r²SCAN+U run on monoclinic CuAl3O6(010) surface (Cm) finished: surface energy γ = 2.08 J/m2
r2SCAN run on tetragonal KTaP2(001) surface (I-42d) finished: surface energy γ = 0.80 J/m2
r2SCAN run on triclinic GdCu11AlNb3O16(111) surface (P1) finished: surface energy γ = 0.53 J/m2
r2SCAN run on tetragonal BaSc2TiReRuGe(001) surface (P4/nmm) finished: surface energy γ = 0.23 J/m2
r²SCAN+rVV10 run on monoclinic ordered Sn0.5Ge0.5Te(110) surface (Pm) finished: surface energy γ = 0.32 J/m2
r2SCAN run on rhombohedral CuBe3AlO5(10-11) surface (R-3m) (remark: may be polar) finished: surface energy γ = 1.61 J/m2
r2SCAN run on tetragonal Na4Cu6Cd2As4S13(312) surface (I-42m) (remark: may be polar) finished: surface energy γ = 0.40 J/m2
r2SCAN run on cubic MnFe6Si(201) surface (Pm-3) finished: surface energy γ = 2.13 J/m2